First-principles data

crystal  space group  method  result
MgCu₂SiS₄  Pmn2₁, no. 31  HSE06+BSE  n(589 nm) with excitonic effects 2.606
MgZn₆S₇  R3m, no. 160  HSE06  threshold energy for strong absorption (10 per micrometer) 4.626 eV; optical reflectivity at a wavelength of 589 nm 15.67 %; n at 589 nm 2.310; k at 589 nm 0.000; n at 193 nm 3.164; k at 193 nm 0.855